First-principles data

crystal	symmetry	case	method	remark	result
calcium zirconium oxide(010) slab	Cmcm	20.7 Å film	SevenNet-l3i5 (machine-learned potential)	-	surface energy 1.3 J/m²
α-Ti3C2Si	-	-	r2SCAN+D3(BJ)	-	density of states within about 0.4 eV of the Fermi level 0.292 states/eV per atom
NaLiTa2S4	P-3m1	-	DFT-PBEsol	without LO-TO splitting	top optical phonon 430 cm⁻¹
Ti-Pd-Sn compound Ti2Pd2Sn	R-3m	(0001) surface, 9.5 Å film	DFT-PBEsol	-	work function 3.8 eV